formula & theory & computed gap between the highest occupied and lowest unoccupied levels [eV] \\
\hline
cubic barium disilicide & DFT (LDA) & 0.052 \\